DFT results

| Formula | Symmetry | Theory | Volume per atom [Å^3/atom] |
|---|---|---|---|
| monoclinic Ba2CdB2O6 | C2/m | HISS | 13.5 |